Within detailed balance with unit sticking on r2SCAN+rVV10//rev-vdW-DF2, Al(Me-amd)(CH3)2 adsorbed on Al-terminated Ni2Al3(10-11) (Me-amd: N,N'-dimethylacetamidinate) (remark: the same calculation in rev-vdW-DF2 missed its lab check on binding energies) is found to have a lg(k_des/s⁻¹) at T = 200 °C of -3.9, a lg(k_des/s⁻¹) at T = 300 °C of 0.5 and a lg(k_des/s⁻¹) at T = 400 °C of 3.6. Within detailed balance with unit sticking on r2SCAN+rVV10//rev-vdW-DF2, Co/Si-terminated CoSi2(110) with adsorbed cyclo-C(CH2CH3)CH2CH2CH2CH (remark: the same calculation in rev-vdW-DF2 missed its lab check on binding energies) is found to have a lg(k_des/s⁻¹) at T = 200 °C of 4.6, a lg(k_des/s⁻¹) at T = 300 °C of 7.0 and a lg(k_des/s⁻¹) at T = 400 °C of 8.7. Within detailed balance with unit sticking on RPBE//rev-vdW-DF2, Al(CH3)2Cl adsorbed on the Al/Cu-terminated (001) surface of η2-CuAl, indexed with b < c < a (remark: the same calculation in rev-vdW-DF2 missed its lab check on binding energies) is found to have a lg(k_des/s⁻¹) at T = 200 °C of 10.6, a lg(k_des/s⁻¹) at T = 300 °C of 11.8 and a lg(k_des/s⁻¹) at T = 400 °C of 12.7. Within detailed balance with unit sticking on optB88-vdW//rev-vdW-DF2, AlH2(N(CH3)2) adsorbed on Al-terminated NiAl(100) (remark: the same calculation in rev-vdW-DF2 missed its lab check on binding energies) is found to have a lg(k_des/s⁻¹) at T = 200 °C of -13.0, a lg(k_des/s⁻¹) at T = 300 °C of -7.4 and a lg(k_des/s⁻¹) at T = 400 °C of -3.6. Within detailed balance with unit sticking on optB88-vdW//rev-vdW-DF2, Al(CH3CH(CH2)CH3)2(CH3O) adsorbed on Al-terminated D023-ZrAl3(110) (remark: the same calculation in rev-vdW-DF2 missed its lab check on binding energies; some starts fell apart, so it may be short-lived) is found to have a lg(k_des/s⁻¹) at T = 200 °C of -3.8, a lg(k_des/s⁻¹) at T = 300 °C of 0.2 and a lg(k_des/s⁻¹) at T = 400 °C of 3.1. Within detailed balance with unit sticking on rev-vdW-DF2, AlCpCl2 adsorbed on Al/Ru-terminated RuAl(110) (remark: this method missed its lab check on binding energies; an adsorbate's ring lies on the surface, and has nearly left its metal) is found to have a lg(k_des/s⁻¹) at T = 200 °C of -17.6, a lg(k_des/s⁻¹) at T = 300 °C of -11.2 and a lg(k_des/s⁻¹) at T = 400 °C of -6.8. Within detailed balance with unit sticking on optB88-vdW//rev-vdW-DF2, the AlH2(acac)/Co(0001) adsorption system (acac: acetylacetonate) (remark: the same calculation in rev-vdW-DF2 missed its lab check on binding energies; some starts fell apart, so it may be short-lived) is found to have a lg(k_des/s⁻¹) at T = 200 °C of -0.1, a lg(k_des/s⁻¹) at T = 300 °C of 3.3 and a lg(k_des/s⁻¹) at T = 400 °C of 5.6. Al(iPr-amd)Cl2 adsorbed on Al-terminated θ-CuAl2(001) (iPr-amd: N,N'-diisopropylacetamidinate) was studied in detailed balance with unit sticking on r2SCAN+rVV10//rev-vdW-DF2 (remark: the same calculation in rev-vdW-DF2 missed its lab check on binding energies), where its lg(k_des/s⁻¹) at T = 400 °C equals 10.6. Mo(PhEt)2 adsorbed on Mo(111) (PhEt: ethylbenzene) was studied in detailed balance with unit sticking on rev-vdW-DF2 (remark: this method missed its lab check on binding energies; an adsorbate's ring lies on the surface, and has nearly left its metal; some starts fell apart, so it may be short-lived), where its lg(k_des/s⁻¹) at T = 200 °C equals -10.8, its lg(k_des/s⁻¹) at T = 300 °C equals -5.8 and its lg(k_des/s⁻¹) at T = 400 °C equals -2.3. Within detailed balance with unit sticking on r2SCAN+rVV10//rev-vdW-DF2, MoOI2 adsorbed on tetragonal MoSi2(110) with mixed Mo/Si termination (remark: the same calculation in rev-vdW-DF2 missed its lab check on binding energies) is found to have a lg(k_des/s⁻¹) at T = 200 °C of -35.8, a lg(k_des/s⁻¹) at T = 300 °C of -26.2 and a lg(k_des/s⁻¹) at T = 400 °C of -19.4. BH2N(C(CH3)(NCH3))(CH3) adsorbed on Rh(111) was studied in detailed balance with unit sticking on optB88-vdW//rev-vdW-DF2 (remark: the same calculation in rev-vdW-DF2 missed its lab check on binding energies; a lower, chelated state may have been missed), where its lg(k_des/s⁻¹) at T = 400 °C equals -0.9. Within detailed balance with unit sticking on optB88-vdW//rev-vdW-DF2, Al(Me-amd)Cl2 on CoAl(110), mixed Al/Co termination (Me-amd: N,N'-dimethylacetamidinate) (remark: the same calculation in rev-vdW-DF2 missed its lab check on binding energies) is found to have a lg(k_des/s⁻¹) at T = 200 °C of -0.6.